Computed values

At the rev-vdW-DF2 level, a substitutional Ni impurity at a lattice site 0.7 Å beneath the (111) surface of Mo shows a perpendicular height of nickel measured from the outermost atoms of the clean surface of -1.04 Å, a Ni displacement from the ideal lattice site of 0.31 Å, a shortest Ni–Mo distance of 2.43 Å, an AIM atomic charge q_Ni of -0.58 e and a greatest distance moved by a host atom of 0.11 Å.
According to rev-vdW-DF2, Ni_Ti in C49-TiSi2(021) (Si termination, site depth 4.5 Å) (axes a < c < b, Ni relaxes off the site) (remark: the real surface would probably be partly covered by its own adatoms) has a perpendicular height of nickel measured from the outermost atoms of the clean surface of -3.70 Å, a Ni displacement from the ideal lattice site of 0.80 Å, a shortest Ni–Si distance of 2.29 Å, an AIM atomic charge q_Ni of -0.49 e and a greatest distance moved by a host atom of 0.32 Å.